Task: estimate the rev-vdW-DF2//r2SCAN+rVV10 result for the reaction TiCl4 → TiCl3* + Cl* on disordered RuO2 layer on Ru(0001), with 3.8 OH per nm² (a model of ruthenium's native oxide) (1.57 nm² cell) (remark: r2SCAN+rVV10 missed its lab check on barriers; a lower path may exist; a structure isn't fully relaxed; its electronic state is in doubt; one patch of a glass that a learned potential made; the reference surface relaxed to a lower form).
Answer: activation barrier from the adsorbed state 0.90 eV and ETS relative to the separated reactants -1.11 eV